Simulation summary

When Ce-doped polar orthorhombic Hf0.5Zr0.5O2 (Pca2₁) with Ce on 6.25% of cation sites (in-plane lattice fixed to the polar phase's (001) plane at -1% biaxial strain, most stable orientation of this phase, one Hf15Zr15Ce2O64 special quasirandom structure) is calculated with r2SCAN+rVV10, the mean net Bader charge of Ce is 2.41 e, the mean net Bader charge of Hf is 2.73 e, the mean net Bader charge of Zr is 2.69 e and the mean net Bader charge of O is -1.34 e.
When antipolar orthorhombic (Pbca) HfO2 with Ce on 6.25% of the cation sites (clamped to the polar phase's (001) plane at -2% biaxial strain, in its own lowest orientation, one quasi-random Hf30Ce2O64 cell) is calculated with r2SCAN+rVV10, the mean net Bader charge of Ce is 2.41 e, the mean net Bader charge of Hf is 2.73 e and the mean net Bader charge of O is -1.35 e.